## Au₃Ag₂In in P2/m, (0 0 1)-oriented surface, thickness t = 12.8 Å
TM results
remark: doubtful: the k-mesh, or the interpolation on it, may be too coarse
vacuum work function: 4.42 eV